{"formula": "tricalcium tungstate", "sg": "No. 148", "case": "(01-12) facet, CaO2-terminated, with Ca beneath", "xc": "DFT (r2SCAN)", "scalar surface stress ½ Tr f (positive if tensile) [N/m]": -0.4}
{"formula": "HoMn2Ge2", "sg": "No. 139", "case": "(001) facet, terminated by half a plane of Ho, with Ge and 2 Mn beneath", "xc": "DFT (r2SCAN)", "scalar surface stress ½ Tr f (positive if tensile) [N/m]": 0.3}
{"formula": "Sc5SbSe5", "sg": "No. 12", "case": "(001) facet, terminated by half a plane of Se, with Sc and Se beneath", "xc": "DFT (r2SCAN)", "scalar surface stress ½ Tr f (positive if tensile) [N/m]": 0.2}
{"formula": "CaCu2O4", "sg": "Pmna", "case": "(010) surface, ending in half a plane of O over Cu", "xc": "DFT (r2SCAN)", "scalar surface stress ½ Tr f (positive if tensile) [N/m]": -2.4}
{"formula": "Y3As2Te", "sg": "P-3m1", "case": "(10-10) surface, ending in Y (out of YAs) over As (out of YAs) and YTe", "xc": "r²SCAN+rVV10", "scalar surface stress ½ Tr f (positive if tensile) [N/m]": 0.3}
{"formula": "Sc5TaC4", "sg": "C2/m", "case": "(100) surface, ending in Sc2C over ScTaC2", "xc": "DFT (r2SCAN)", "scalar surface stress ½ Tr f (positive if tensile) [N/m]": 1.0}
{"formula": "UReC2", "sg": "No. 62", "case": "(111) facet, terminated by C (out of UC), with U, Re, C, Re, U (out of UC) and 4 C beneath", "xc": "DFT (r2SCAN)", "scalar surface stress ½ Tr f (positive if tensile) [N/m]": 2.2}
{"formula": "Sc6RuZn5", "sg": "No. 65", "case": "(010) facet, Sc2Zn2-terminated, with Sc2RuZn beneath", "xc": "DFT (r2SCAN)", "scalar surface stress ½ Tr f (positive if tensile) [N/m]": 0.8}
{"formula": "WRu3", "sg": "No. 59", "case": "(010) facet, terminated by half a plane of Ru, with WRu beneath", "xc": "DFT (r2SCAN)", "scalar surface stress ½ Tr f (positive if tensile) [N/m]": 2.1}
{"formula": "VCrMnAl", "sg": "No. 216", "case": "(110) facet, VCrMnAl-terminated, with VCrMnAl beneath", "xc": "DFT (r2SCAN)", "scalar surface stress ½ Tr f (positive if tensile) [N/m]": -1.6}
{"formula": "UH8C14O6", "sg": "No. 12", "case": "(11-1) facet, terminated by H (out of H2C2), with O, H, C, HC2 (out of H2C2) and C beneath", "xc": "r²SCAN+rVV10", "scalar surface stress ½ Tr f (positive if tensile) [N/m]": 0.1}
{"formula": "V5Ga2C3", "sg": "No. 166", "case": "(01-12) facet, Ga-terminated, with V, V, C and VC beneath", "xc": "DFT (r2SCAN)", "scalar surface stress ½ Tr f (positive if tensile) [N/m]": 2.0}